First-principles data

| Formula | System | Functional | Remark | Result |
|---|---|---|---|---|
| amorphous InGaZnO4 with a low mass density of 5.53 g cm⁻³ | O atom (neighbours Ga at 1.82 Å (which has 4 O), Ga at 1.89 Å (4 O), In at 2.18 Å (6 O); 2.99 Å from the defect) at an O vacancy holding one H (charge +1; as H on metal; the missing O was bonded to 1 Ga and 2 Zn; nearest metals Ga at 1.7 Å, Zn at 2.0 Å, Ga at 3.0 Å, Zn at 3.1 Å and Ga at 3.7 Å) | LAK ΔSCF on r2SCAN geometries | not checked against measurements; a learned potential made the glass; without the cell's charged background, about 0.2 eV higher per unit of positive charge | oxygen 1s core-level binding energy minus its mean value in the film without defects 0.42 eV |
| amorphous SiO2 with 4.1 Si-CH3 per nm² | O atom (in a molecule with no bond to the surface; bonded to C and Si; one of 3 alike) of intact adsorbed (3-aminopropyl)triethoxysilane, coverage 0.69 per nm² | PBEsol ΔSCF on r2SCAN+rVV10 geometries | not checked against measurements; one small patch, and a learned potential made the glass | core-level O 1s binding-energy shift (relative to O bonded to C and Si in gaseous APTES) -0.35 eV |